crystal, space group, case, method, remark, result
alpha-quartz SiO2, -, "hydrogen-oxygen pair (H_i–O_i), most favourable atomic arrangement for each defect charge", DD-r²SCAN, not checked against measurements, "relaxation volume in charge state +1 with the Fermi level at the valence band maximum 10.4 Å³; trace of the relaxation volume tensor for q = +1, E_F at the CBM 31.1 Å³; biaxial strain coefficient of the formation energy ((001) plane, tensile strain positive) in charge state +1, Fermi energy at the valence-band maximum -42 meV/%; minimum ∂E_form/∂ε over orientations, uniaxial tension along [100] with lateral relaxation, charge state +1, Fermi level at E_v -25 meV/%; strain coefficient of the formation energy (tension positive) for uniaxial loading along [100] with free lateral relaxation, most positive over orientations, charge +1, Fermi level at E_V -4 meV/%"
low-density non-crystalline InGaZnO4 (mass density 5.53 g/cm³), -, "O atom (neighbours Ga at 1.85 Å (which has 4 O), Ga at 1.86 Å (3 O), In at 2.22 Å (5 O); 3.1 Å from the defect) at an O vacancy (charge +1; the missing O was bonded to 2 In and 1 Ga; nearest metals Ga at 1.8 Å, In at 2.4 Å, In at 3.0 Å, Zn at 3.1 Å and In at 3.4 Å)", LAK on r²SCAN geometries, a learned potential made the glass; it may ionize in a larger cell; this form is never the stable one in HSE06, spin-up minus spin-down s-electron count in the atomic PAW sphere 0.009 electrons; p-electron spin moment of the atom within its PAW sphere 0.035 electrons
ZrHfO4, No. 7, "aluminum-hydrogen pair (Al_Zr–H_i), polar orthorhombic phase, Hf and Zr in alternate (001) planes, charge 0, C1 symmetry, local vibrational mode: the 2nd highest of 2 found about its light atoms, a bend or wag of H across its bond to O", RPBE at r²SCAN's lattice, further local modes may be missing, harmonic frequency 1093 cm-1
gaseous EtCp⁻, -, "singlet, anion of: ethylcyclopentadienyl radical", ωB97X-D3(BJ), -, minimum C-H bond length 1.097 Å; greatest internuclear distance among the carbon–hydrogen bonds 1.108 Å; shortest distance between two bonded carbon atoms 1.418 Å; length of the longest carbon–carbon bond 1.537 Å